Calculations on interstitial Zn diffusion in Ti (P6₃/mmc) with r²SCAN yield a magnetic moment of Zn in the lowest-energy state of 0 Bohr magnetons, a relaxation volume in the lowest-energy state of 15.1 Å3 and a closest Zn-Ti contact in the lowest-energy structure of 2.35 angstrom.